r2SCAN+U predicts that KNp2Cl8 [P-1] has a site-resolved magnetic moment (Np) of 3.33 Bohr magnetons. DFT-r2SCAN predicts that YCrIn5 [P4/mmm] has a site-resolved magnetic moment (Y) of -0.06 Bohr magnetons and a site-resolved magnetic moment (Cr) of 3.54 Bohr magnetons. DFT-r2SCAN predicts that Fe2Pd3Pt3 [Pmmm] has a site-resolved magnetic moment (Fe) of 3.57 Bohr magnetons. DFT-r2SCAN gives Ag2CuSiS4 [I-4] a site-resolved magnetic moment (Cu) of 0.24 Bohr magnetons and a site-resolved magnetic moment (S) of 0.08 Bohr magnetons. DFT-r2SCAN gives YSc2PdO [P4/mmm] a site-resolved magnetic moment (Y) of 0.05 Bohr magnetons and a site-resolved magnetic moment (Sc) of 0.10 Bohr magnetons. r2SCAN+rVV10 predicts that FeThBr [P-3m1] has a site-resolved magnetic moment (Fe) of 2.21 Bohr magnetons and a site-resolved magnetic moment (Th) of -0.35 Bohr magnetons. r2SCAN+U predicts that Fe3Cr2V(PO4)6 [P1] has a site-resolved magnetic moment (V) of -1.47 Bohr magnetons. r2SCAN+rVV10 predicts that C12H12CuN4O4 [C2/c] has a site-resolved magnetic moment (Cu) of 0.67 Bohr magnetons. DFT-r2SCAN predicts that CePtAl [Pnma] has a site-resolved magnetic moment (Ce) of 0.93 Bohr magnetons. r2SCAN+rVV10 gives C12H11Cl3N3Ru [P-1] a site-resolved magnetic moment (Ru) of 0.60 Bohr magnetons. DFT-r2SCAN gives V3Fe [P4/mmm] a site-resolved magnetic moment (Fe) of 2.03 Bohr magnetons. r2SCAN+rVV10 gives Rb4Zr6BCl18 [C2/m] a site-resolved magnetic moment (B) of -0.04 Bohr magnetons.